As measured, WSi2 (hexagonal, P6222) has a band gap of 0.4 eV (film, thermal gap from intrinsic region above 800 K, metastable phase, sheet resistivity vs temperature). PBEsol predicts that the (001) surface of tetragonal WSi2 (I4/mmm) (11.7 Å film) has a theoretical electronic band gap of 0.00 eV.
SevenNet-l3i5 (machine-learned potential) gives the (100) surface of Pt2GeSi (Pmn21) (3.6 Å film) an E_surf of 0.84 J/m^2.
PBE+D3(BJ) gives SnGeS2Se2 (#11) (remark: doubtful) a directionally averaged hole effective mass (harmonic mean) of 0.612 m_0.
PBE+D3(BJ) predicts that a sheet of SrZrTe6 (Amm2) (2 layers) has a mean density of states in a window of roughly ±0.2 eV centred on EF of 0.357 states/eV per atom.